Pt12In3Ga (space group P4/mmm) | r²SCAN | ε″ (interband, 0.5 eV) 28 | ε″ (interband, 0.75 eV) 29 | ε″ (interband, 1 eV) 29 | ε″ (interband, 1.25 eV) 24 | ε″ (interband, 1.5 eV) 26 | ε″ (interband, 2 eV) 41
Zn2CuSc (space group Fm-3m, #225) | r²SCAN | ε″ (interband, 0.5 eV) 18 | ε″ (interband, 0.75 eV) 15 | ε″ (interband, 1 eV) 21 | ε″ (interband, 1.25 eV) 27 | ε″ (interband, 1.5 eV) 23 | ε″ (interband, 2 eV) 14
CuRhTa2 (space group P4mm, #99) | r²SCAN | ε″ (interband, 0.5 eV) 58 | ε″ (interband, 0.75 eV) 53 | ε″ (interband, 1 eV) 34 | ε″ (interband, 1.25 eV) 28 | ε″ (interband, 1.5 eV) 25 | ε″ (interband, 2 eV) 18
AgSeS (space group R3m) | r²SCAN | ε″ (interband, 0.5 eV) 12 | ε″ (interband, 0.75 eV) 5.7 | ε″ (interband, 1 eV) 2.1 | ε″ (interband, 1.25 eV) 3.9 | ε″ (interband, 1.5 eV) 5.3 | ε″ (interband, 2 eV) 3.2
Sc2La2CSb2 (space group I4/mmm, #139) | r²SCAN | ε″ (interband, 3 eV) 11 | ε″ (interband, 5 eV) 8.1
Bi3Sn2In7 (space group P2/m, #10) | r2SCAN+rVV10 | ε″ (interband, 0.5 eV) 207 | ε″ (interband, 0.75 eV) 120 | ε″ (interband, 1 eV) 83 | ε″ (interband, 1.25 eV) 58 | ε″ (interband, 1.5 eV) 46 | ε″ (interband, 2 eV) 27
Ni3Pd3Sn2 (space group Pmmm) | r²SCAN | ε″ (interband, 0.5 eV) 45 | ε″ (interband, 0.75 eV) 60 | ε″ (interband, 1 eV) 83 | ε″ (interband, 1.25 eV) 61 | ε″ (interband, 1.5 eV) 46 | ε″ (interband, 2 eV) 27
Sc8CSe3S4 (space group R-3m, #166) | r²SCAN | ε″ (interband, 3 eV) 4.7 | ε″ (interband, 5 eV) 9.0
Ga4PdIr3 (space group P4/mmm, #123) | r²SCAN | ε″ (interband, 3 eV) 12 | ε″ (interband, 5 eV) 6.3
Bi2SnIn2Au7 (space group C2/m, #12) | r²SCAN | ε″ (interband, 3 eV) 8.3 | ε″ (interband, 5 eV) 4.7
InLaSr (space group P63/mmc, #194) | r²SCAN | ε″ (interband, 3 eV) 9.6 | ε″ (interband, 5 eV) 7.7
Hf2TiRh (space group P4/mmm) | r²SCAN | ε″ (interband, 0.5 eV) 46 | ε″ (interband, 0.75 eV) 26 | ε″ (interband, 1 eV) 29 | ε″ (interband, 1.25 eV) 32 | ε″ (interband, 1.5 eV) 31 | ε″ (interband, 2 eV) 24